When the breaking of the Si-N bond by NH₂O⁻(aq) in SiN_x modeled as the cluster Si(OH)₃-NH₂ (3 extra explicit H2O, [etchant] = 1 M, associative pathway) is calculated with PBE0-D3(BJ)/SMD//B3LYP-D4 (remark: this method missed its lab check; ωB97M-V's Si-N barriers are far below those from measured etch rates), the ΔG‡(25 °C, largest rise from reactants or any earlier minimum) is 43.4 kJ/mol and the base-10 logarithm of the per-bond Eyring rate in s⁻¹ at 25 °C and an etchant concentration of 1 mol L⁻¹ is 5.2.
We ran BEEF-vdW on rescaled rev-vdW-DF2 geometries on the surface-bound N atom on the Si-terminated IrSi(011) slab (axes b < a < c, 1.3 N atoms/nm², most stable site) (remark: the same calculation in rev-vdW-DF2 missed its lab check on pure metals) and found that its N chemisorption energy (gas ref. NH₃ − 3/2 H₂, exothermic negative) is 1.64 eV.
When gadolinium-doped wurtzite Al₀.₆₇Sc₀.₃₃N (12.5% of cation sites) (no applied stress, one SQS realization with cell contents Al₂₆Sc₁₆Gd₆N₄₈) is calculated with DFT (r2SCAN) (remark: the same calculation in r2SCAN+rVV10 missed its lab check), the electromechanical coupling coefficient k_t² is 19.9 %.
We ran detailed balance with unit sticking on rev-vdW-DF2 on HBr adsorbed on the Si-terminated Mo₃Si(110) surface (remark: this method missed its lab check on binding energies; some starts fell apart, so it may be short-lived) and found that its common logarithm of the desorption rate coefficient k_des in s⁻¹ at 200 °C is 11.2, its common logarithm of the desorption rate coefficient k_des in s⁻¹ at 300 °C is 11.7 and its common logarithm of the desorption rate coefficient k_des in s⁻¹ at 400 °C is 12.1.